| crystal | space group | system | functional | remark | result |
|---|---|---|---|---|---|
| orthorhombic CaTi2N3 | Immm, #71 | - | MS-B86bl | - | D(E) averaged from about 0.2 eV below to about 0.2 eV above EF 0.373 states/eV per atom |
| hexagonal IrCo2 | P-6m2, #187 | (11-20) facet, 6.5 Å thick | r2SCAN meta-GGA | not the ground state | D(E) averaged from about 0.2 eV below to about 0.2 eV above EF 0.823 states/eV per atom; spin polarization around the Fermi energy -44.28 %; max. atomic spin moment ms 2.244 μ_B |
| hexagonal NiCu | P63/mmc, #194 | (10-10) facet, 6.4 Å thick | DFT (PBEsol) | - | D(E) averaged from about 0.2 eV below to about 0.2 eV above EF 1.029 states/eV per atom; spin polarization around the Fermi energy -57.38 %; max. atomic spin moment ms 0.534 μ_B |
| LaSn | - | (001)-oriented slab, ~13 Å thick, outermost La replaced by Ba | HSEsol | - | D(E) averaged from about 0.2 eV below to about 0.2 eV above EF 0.734 states/eV per atom |
| tetragonal TiTaMo2 | P4mm, #99 | - | mBEEF | - | D(E) averaged from about 0.2 eV below to about 0.2 eV above EF 1.029 states/eV per atom; average Fermi velocity 4.397 10⁵ m/s |
| rhombohedral CuFeSb | R3m, #160 | (11-20) facet, 8.1 Å thick | HSE06 hybrid DFT | - | D(E) averaged from about 0.2 eV below to about 0.2 eV above EF 0.234 states/eV per atom; spin polarization around the Fermi energy 47.80 %; max. atomic spin moment ms 3.292 μ_B |
| orthorhombic CaPdAs2 | Cmcm, #63 | (001) facet, 6.9 Å thick | r2SCAN meta-GGA | - | D(E) averaged from about 0.2 eV below to about 0.2 eV above EF 0.490 states/eV per atom |
| orthorhombic CaNiIn2 | Cmcm, #63 | - | r²SCAN+rVV10 | - | D(E) averaged from about 0.2 eV below to about 0.2 eV above EF 0.435 states/eV per atom |